r2SCAN+rVV10 run on silver(111) [Fm-3m]/Al2Ge2O7(11-1) [C2/c] finished: shortest interfacial contact distance = 2.39 Å, interface dipole Δ = -0.644 eV
r2SCAN+rVV10 run on P4/mcc TaTe4(100) on P4/ncc Sr3SiO5(101) finished: shortest interfacial contact distance = 2.01 Å, interface dipole Δ = 1.10 eV
r2SCAN+rVV10 run on PrCd(110) [Pm-3m]/beryllium fluoride (01-11) [P3_121], fit 2 finished: shortest interfacial contact distance = 2.39 Å, interface dipole Δ = -0.904 eV
r2SCAN+rVV10 with HSE06 band edges run on scandium arsenide (100) [Fm-3m]/cadmium diarsenide (100) [I4_122] interface (remark: this method failed a lab check: a barrier's change between two metals on one substrate) finished: Schottky barrier height for electrons = 0.736 eV, Schottky barrier height for holes = 0.174 eV
r2SCAN+rVV10 run on bilayer with In2Se3-tet on top of WTeSe finished: adhesion energy = 14.7 meV Å⁻², van der Waals gap = 3.50 Å, interface dipole Δ = 0.0168 eV
r2SCAN+rVV10 run on zinc selenide (110) [F-43m]/silicon nitride (10-10) [P31c] finished: work of interfacial separation = 1.29 J/m², shortest interfacial contact distance = 1.93 Å, interface dipole Δ = 1.27 eV
r2SCAN+rVV10 with HSE06 band edges run on AgCd2GaS4(100) [Pmn2_1] deposited on terbium vanadate (100) [I4_1/amd] (remark: 4f levels left out) finished: valence-band edge of AgCd2GaS4 above that of TbVO4 = 2.23 eV, conduction-band edge of AgCd2GaS4 above that of TbVO4 = 0.000801 eV
r2SCAN+rVV10 run on aluminum(100) [Fm-3m]/silver(III) oxide (010) [Fdd2] (remark: this method failed a lab check: work of separation) finished: work of interfacial separation = 11.0 J/m²
r2SCAN+rVV10 run on nickel subsulfide (10-11) [R32]/Ba3In2O6(001) [I4/mmm] finished: shortest interfacial contact distance = 1.98 Å, interface dipole Δ = 1.72 eV
r2SCAN+rVV10 run on P41212 Ti5Si4(001) on I4/mmm Ba2ZrS4(001) finished: shortest interfacial contact distance = 2.30 Å, interface dipole Δ = 0.673 eV
DFT-r2SCAN run on AgCuGa2Se4 in I-4 finished: epitaxial strain on germanium (001) at the optimal symmetry-conserving lattice match = 1.9 %, minimal coincident interface area (MCIA) with Ge(001) at 2% tolerance = 32 Å², epitaxial strain on Ge(001) (best simple symmetry-preserving lattice match) = 1.94 %, misfit strain for the best simple lattice match to Ge(001) = 1.9 %
r2SCAN+rVV10 run on CuAu3(110) [Pm-3m]/cadmium diphosphide (100) [Pna2_1] finished: shortest interfacial contact distance = 2.34 Å, interface dipole Δ = 0.881 eV
r2SCAN+rVV10 run on germanium telluride (110) [Fm-3m]/lanthanum aluminate (11-20) [R-3c] finished: work of interfacial separation = 0.613 J/m², shortest interfacial contact distance = 1.95 Å, interface dipole Δ = 0.633 eV
r2SCAN+rVV10 run on C2/c CaGa4O7(110) on Fd-3m C(100) finished: shortest interfacial contact distance = 1.40 Å
r2SCAN+rVV10 run on Fm-3m Pt(111) on P42/nmc HfO2(100), fit 4 finished: shortest interfacial contact distance = 2.07 Å, interface dipole Δ = 1.59 eV
r2SCAN+rVV10 with HSE06 band edges run on lanthanum fluoride selenide (10-10) [P6_3/mmc] deposited on lead sulfide (100) [Fm-3m] finished: valence-band edge of LaSeF above that of PbS = -1.00 eV, conduction-band edge of LaSeF above that of PbS = 1.00 eV
r2SCAN with HSE06 band edges run on AlMo/zirconia stack (remark: a learned potential made the glass; doubtful) finished: Schottky barrier height for holes = 4.14 eV
r2SCAN+rVV10 run on YNiBi(110) [F-43m]/cadmium telluride (110) [F-43m] finished: work of interfacial separation = 1.42 J/m², shortest interfacial contact distance = 2.64 Å, interface dipole Δ = -0.332 eV
r2SCAN+rVV10 with HSE06 band edges run on neodymium nitride (100) [Fm-3m] deposited on copper gallium sulfide (110) [I-42d] (remark: 4f levels left out) finished: valence-band edge of NdN above that of CuGaS2 = -0.0898 eV, conduction-band edge of NdN above that of CuGaS2 = -1.78 eV
r2SCAN+rVV10 with HSE06 band edges run on praseodymium oxychloride (001) [P4/nmm] deposited on AgScSe2(0001) [P-3m1], fit 2 (remark: 4f levels left out) finished: valence-band edge of PrOCl above that of AgScSe2 = -4.38 eV, conduction-band edge of PrOCl above that of AgScSe2 = 0.157 eV
DFT-r2SCAN run on rhombohedral lanthanum tungsten nitride finished: crystallographic density Dx = 9.34 g/cc, energy relative to the most stable decomposition products = -93 meV atom⁻¹, E_coh = 6.47 eV per atom
DFT-HSE06 run on Ca2Pb3O8 in No. 166 finished: calculated energy gap = 2.31 eV
r2SCAN+rVV10 run on P63/mmc V2AlC(0001) on R-3 CaMgC2O6(21-34) finished: shortest interfacial contact distance = 1.88 Å, interface dipole Δ = 1.28 eV
r2SCAN+rVV10 with HSE06 band edges run on Ag(001) on GeO2(0001) (quartz structure) finished: Schottky barrier height for electrons = 0.195 eV